Calculated properties

DFT-r2SCAN gives a B-on-Ga substitution paired with a Li-on-Ga substitution in wurtzite gallium mononitride (P63mc) (charge -1, C1 symmetry, local vibrational mode: the 3rd highest of 9, mostly of atoms other than the defect's B and Li, in a phonon gap) (remark: its lab check passed, but had no case like this) a ν_harm of 501 cm-1 and a vibrational frequency in the harmonic approximation with lithium-6 rather than lithium-7 in the defect centre of 502 cm-1.
rev-vdW-DF2 gives the band of the O-H stretch of OH bonded to Ga (2 modes per cell) at the reacting site before the step Ga-O-H* + HfCl4 → Ga-O-HfCl3* + HCl (earlier: GaMe3 binds at O-H and loses Me as CH4, then H2O replaces the grafted group's Me with OH, releasing CH4 (twice)) on (101)-oriented alpha-cristobalite SiO2 with 4.9 Q3 Si-OH surface sites per nm² (cell area 1.6 nm²) (remark: such values missed their lab check in r2SCAN+rVV10) a mean harmonic wavenumber weighted by IR intensity of 3694 cm-1.
r²SCAN+rVV10 predicts that the band of the antisymmetric N-H stretch of weakly hydrogen-bonded NH2 bonded to two Hf (2 modes per cell) at the reacting site after the step N-H* + HfCl4 → N-HfCl3* + HCl on aminated m-HfO2(001) (bridging NH2: 3.8 nm⁻², bridging OH: 3.8 nm⁻²) (cell area 1.1 nm²) (remark: such values missed their lab check in r2SCAN+rVV10; the product may have lower forms) has a mean harmonic wavenumber weighted by IR intensity of 3525 cm-1 and a vibrational wavenumber in the harmonic approximation with hydrogen exchanged for deuterium of 2592 cm-1.
r²SCAN+rVV10 gives the band of the W-O stretch of O bonded to C and W (mixed with the symmetric W-C stretch of C bonded to O, Ru and two W; one mode per cell) at the reacting site after the step Ru(dmbd)(CO)3 → Ru(dmbd)(CO)2* + CO* (dmbd = 2,3-dimethylbutadiene) on bare tungsten (110) substrate (cell area 1.1 nm²) (remark: such values missed their lab check in r2SCAN+rVV10; the product may have lower forms) a ν̃_harm of 355 cm-1 and a vibrational wavenumber in the harmonic approximation with hydrogen exchanged for deuterium of 354 cm-1.
r²SCAN+rVV10 gives the band of the symmetric N-H stretch of weakly hydrogen-bonded NH2 bonded to Hf and Si (the lower in wavenumber of 2 such; one mode per cell) at the reacting site after the step N-HfCl2(NH2)* + NH3 → N-HfCl(NH2)2* + HCl (earlier: HfCl4 binds at N-H and loses Cl as HCl, then NH3 replaces the grafted group's Cl with NH2, releasing HCl) on β-Si3N4(0001) with 6.0 NH2/nm² and 6.0 NH/nm² (cell area 1.5 nm²) (remark: such values missed their lab check in r2SCAN+rVV10; the product may have lower forms) a ν̃_harm of 3388 cm-1 and a vibrational wavenumber in the harmonic approximation with hydrogen exchanged for deuterium of 2457 cm-1.
r²SCAN+rVV10 gives a gain peak (mostly the symmetric C-H stretch of CH3 bonded to N) in the infrared difference spectrum (after less before, reacting groups only, field normal to the surface, 20 cm-1 line width) of the step NMe2* → NMe* + CH3* (earlier: NMe2 is adsorbed alone) on bare molybdenum (110) substrate (cell area 1.1 nm²) (remark: such values missed their lab check in r2SCAN+rVV10; the product may have lower forms) a ν̃_harm of 2961 cm-1.
DFT-PBEsol gives the band of the rock of SiH3 bonded to Si (mixed with the motion of the slab's own bonds; 2 modes per cell) at the reacting site after the step SiH3CH3(g) → SiH3* + CH3* (at two bonded surface atoms (bare Si and bare Si)) on otherwise H-covered Si(110) (1.3 nm² cell) (remark: the product may have lower forms) a mean harmonic wavenumber weighted by IR intensity of 498 cm-1.
DFT-r2SCAN predicts that a Si-on-La substitution paired with a H interstitial in hexagonal lanthanum(III) oxide (P-3m1) (charge +2, C1 but nearly Cs symmetry, local vibrational mode: the 6th highest of 7) (remark: its lab check passed, but had no case like this; may depend on the cell's size and k-points) has a ν_harm of 789 cm-1 and a wavenumber ν̃ in the harmonic approximation (Si-30 replacing Si-28 on the defect's Si site) of 782 cm-1.